Simulation summary

| formula | space group | theory | result |
|---|---|---|---|
| cryolite-type Na₃CrF₆ | - | r²SCAN+U | theoretical density 3.21 g/cc; formation energy with respect to competing phases -40 meV per atom |
| BiInTe | Pbam | r²SCAN+rVV10 | theoretical density 7.17 g/cc; formation energy with respect to competing phases -15 meV per atom; E_coh 2.87 eV per atom |
| BeCdSn₂As₄ | I4̄ | r²SCAN+rVV10 | theoretical density 5.51 g/cc; formation energy with respect to competing phases 22 meV per atom; E_coh 3.25 eV per atom |
| Ag₂MgGeTe₄ | I4̄2m | r²SCAN+rVV10 | theoretical density 5.43 g/cc; formation energy with respect to competing phases 37 meV per atom; E_coh 3.06 eV per atom |
| pyrochlore Pr₂Sn₂O₇ | - | r²SCAN | theoretical density 6.90 g/cc; formation energy with respect to competing phases -126 meV per atom |
| Y₃ZnS₂ | Immm | r²SCAN | theoretical density 4.90 g/cc; formation energy with respect to competing phases 30 meV per atom; E_coh 4.91 eV per atom; density of states at the Fermi level 0.43 per eV per atom |
| Hf4RhHg | P4/mmm | r²SCAN | theoretical density 14.03 g/cc; formation energy with respect to competing phases -16 meV per atom; E_coh 5.65 eV per atom; density of states at the Fermi level 0.58 per eV per atom |
| MgSnN2 | Pna21 | r²SCAN | theoretical density 5.10 g/cc; formation energy with respect to competing phases -111 meV per atom; E_coh 4.14 eV per atom |